Computed values

Sn(NH2OH)(OH)(H2O)2⁺ (aq), distorted seesaw, singlet, ligand bound by 1 O on N, protonated at amine N; ligand, in any protonation state: hydroxylamine / ωB97M-V/SMD//B3LYP-D4 with no outer waters / IAO-derived charge on the tin atom: 1.13 e / Σq_IAO over the NH2OH ligand: 0.20 e / mean IAO partial charge on the H₂O ligands: 0.12 e / intrinsic atomic orbital (IAO) charge of the hydroxo ligand: -0.56 e / IAO partial charge of the most positively charged hydrogen atom: 0.428 e